Simulation summary

Q: What does HSE06@PBE give for ZrHfF8 (#21)?
A: The calculated bandgap energy is 8.5 eV.

Q: What does PBEsol give for MgK2H4 (#139) (+1.2% biaxial strain in the (001) plane) (remark: without LO-TO splitting)?
A: The ω_max(Γ) is 1135 cm^-1.

Task: estimate the r2SCAN result for KHfPBr2 (P-6m2).
Answer: C33 73.69 GPa, C44 19.62 GPa and Poisson's ratio (Voigt–Reuss–Hill average) 0.396

Q: What does PBE give for Sn3ZrS8 (#166) (+3% biaxial strain in the (0001) plane)?
A: The energy relative to the unstrained structure is 10.52 meV per atom and the average in-plane stress (tensile positive) is 2.226 GPa.